Simulation summary

Within r2SCAN+SOC, Hf3MoW2N6 (R32) (remark: doubtful: the cell and its end members may not have kept one structure) is found to have an energy of mixing from HfWN2 and HfMoN2 in the P-6m2 structure of -7.635 meV/atom.